Computed values

Br7Cs2RbTl2 [I4/mmm]; r2SCAN+rVV10; mean Cs Bader volume 41.4 Å^3; mean Rb Bader volume 33.9 Å^3; mean Tl Bader volume 22.5 Å^3; mean Br Bader volume 42.0 Å^3
Au5In2Pd5 [C2/m]; r2SCAN; mean Pd Bader volume 16.1 Å^3; mean Au Bader volume 18.1 Å^3; mean In Bader volume 14.6 Å^3
Ti3VRh12 [P4/mmm]; r2SCAN; mean Ti Bader volume 8.9 Å^3; mean V Bader volume 9.1 Å^3; mean Rh Bader volume 15.4 Å^3
AsTaZr [Pnma]; r2SCAN; mean Zr Bader volume 15.2 Å^3; mean Ta Bader volume 18.1 Å^3; mean As Bader volume 21.1 Å^3
Au7Ga [Fm-3m]; r2SCAN; mean Au Bader volume 17.9 Å^3; mean Ga Bader volume 13.3 Å^3
Rh5V [Cmmm]; r2SCAN; mean V Bader volume 8.9 Å^3; mean Rh Bader volume 14.5 Å^3
AsBiO3 [P21/c]; r2SCAN+rVV10; mean Bi Bader volume 19.1 Å^3; mean As Bader volume 14.1 Å^3; mean O Bader volume 13.8 Å^3
BaPdCu [P-6m2]; r2SCAN; mean Ba Bader volume 27.0 Å^3; mean Pd Bader volume 27.5 Å^3; mean Cu Bader volume 20.7 Å^3
Cu7Ag [C2/m]; r2SCAN; mean Cu Bader volume 11.8 Å^3; mean Ag Bader volume 15.1 Å^3
GeLa2Ni6Zn [C2/m]; r2SCAN; mean La Bader volume 21.9 Å^3; mean Ni Bader volume 14.9 Å^3; mean Zn Bader volume 15.6 Å^3; mean Ge Bader volume 18.1 Å^3
AuSiTh [P-6m2]; r2SCAN; mean Th Bader volume 22.6 Å^3; mean Au Bader volume 25.8 Å^3; mean Si Bader volume 18.4 Å^3
Rb3Pd2O6 [R-3]; r2SCAN; mean Rb Bader volume 26.2 Å^3; mean Pd Bader volume 11.4 Å^3; mean O Bader volume 15.4 Å^3
K2NpRh2S6 [C2/m]; r2SCAN; mean K Bader volume 21.7 Å^3; mean Rh Bader volume 14.1 Å^3; mean Np Bader volume 18.7 Å^3; mean S Bader volume 26.2 Å^3
Ga2Ir3Ta [P4/mmm]; r2SCAN; mean Ta Bader volume 12.9 Å^3; mean Ir Bader volume 18.2 Å^3; mean Ga Bader volume 9.6 Å^3
Ca2FeO6Rh [P-1]; r2SCAN+U; mean Ca Bader volume 11.5 Å^3; mean Fe Bader volume 7.2 Å^3; mean Rh Bader volume 10.0 Å^3; mean O Bader volume 12.1 Å^3
hexagonal CeO4P; r2SCAN+U; mean Ce Bader volume 18.0 Å^3; mean P Bader volume 2.8 Å^3; mean O Bader volume 16.2 Å^3
KPuSe4 [P4/nbm]; r2SCAN+rVV10; mean K Bader volume 21.5 Å^3; mean Pu Bader volume 20.6 Å^3; mean Se Bader volume 30.2 Å^3
La2Mg4NiPt [Amm2]; r2SCAN; mean La Bader volume 26.6 Å^3; mean Mg Bader volume 12.4 Å^3; mean Ni Bader volume 37.9 Å^3; mean Pt Bader volume 42.7 Å^3
FeRbSSe [C2/m]; r2SCAN+rVV10; mean Rb Bader volume 28.4 Å^3; mean Fe Bader volume 12.0 Å^3; mean Se Bader volume 36.6 Å^3; mean S Bader volume 32.4 Å^3
Ru2SnY3 [P4/mmm]; r2SCAN; mean Y Bader volume 15.3 Å^3; mean Ru Bader volume 26.6 Å^3; mean Sn Bader volume 32.1 Å^3
Cl4GdLi [I41/a]; r2SCAN; mean Li Bader volume 3.7 Å^3; mean Gd Bader volume 16.0 Å^3; mean Cl Bader volume 29.5 Å^3
Mg5Pd [P4/mmm]; r2SCAN; mean Mg Bader volume 17.0 Å^3; mean Pd Bader volume 35.8 Å^3
Ga4PdRhSc2 [Amm2]; r2SCAN; mean Sc Bader volume 11.5 Å^3; mean Rh Bader volume 21.5 Å^3; mean Pd Bader volume 21.1 Å^3; mean Ga Bader volume 16.9 Å^3
PbFeCr2F8 [P-1]; r2SCAN+U; mean Pb Bader volume 21.5 Å^3; mean Fe Bader volume 9.9 Å^3; mean Cr Bader volume 12.2 Å^3; mean F Bader volume 14.0 Å^3
Li3Pd4Ga2 [P-3m1]; r2SCAN; mean Li Bader volume 3.2 Å^3; mean Pd Bader volume 21.2 Å^3; mean Ga Bader volume 14.4 Å^3
La2PtCu4Ga3 [P-4m2]; r2SCAN; mean La Bader volume 21.6 Å^3; mean Pt Bader volume 23.0 Å^3; mean Cu Bader volume 15.9 Å^3; mean Ga Bader volume 17.7 Å^3
Ag3LaO12Ti4 [Im-3]; r2SCAN; mean Ag Bader volume 14.9 Å^3; mean La Bader volume 16.0 Å^3; mean Ti Bader volume 6.8 Å^3; mean O Bader volume 11.3 Å^3
BiCuOTe [P4/nmm]; r2SCAN; mean Bi Bader volume 20.0 Å^3; mean Cu Bader volume 14.3 Å^3; mean O Bader volume 12.8 Å^3; mean Te Bader volume 31.1 Å^3
As2C2HfV3 [P3m1]; r2SCAN; mean Hf Bader volume 12.1 Å^3; mean V Bader volume 8.8 Å^3; mean C Bader volume 12.0 Å^3; mean As Bader volume 19.5 Å^3
Cr2Rb2Se6Ti [C2/m]; r2SCAN+rVV10; mean Rb Bader volume 27.8 Å^3; mean Cr Bader volume 10.7 Å^3; mean Ti Bader volume 9.7 Å^3; mean Se Bader volume 31.7 Å^3
Rb2PbSn2S4 [C2/m]; r2SCAN+rVV10; mean Rb Bader volume 28.0 Å^3; mean Pb Bader volume 24.3 Å^3; mean Sn Bader volume 23.9 Å^3; mean S Bader volume 33.8 Å^3
Pd15Sn4V [P4/mmm]; r2SCAN; mean V Bader volume 10.3 Å^3; mean Pd Bader volume 16.2 Å^3; mean Sn Bader volume 15.5 Å^3